Simulation summary

Calculations on a bromine dopant on an iodine site (Br_I) in a sheet of Ca₂MnI₆ (1 in 24) with r²SCAN+rVV10 (remark: doubtful: it includes the strain energy of another functional's geometry) yield a substitution energy of -0.55 eV.

Calculations on a (112̄0) slab of NiPtO₃ (space group R3̄) (10.3 Å film) with AM05 (remark: not the ground state) yield a largest spin moment on one atom of 1.355 μB.